Computed values

ordered Cd₀.₅Zn₀.₅Sb₂ (P4₁, #76); r2SCAN+rVV10; shear modulus 20 GPa; Young's modulus 52 GPa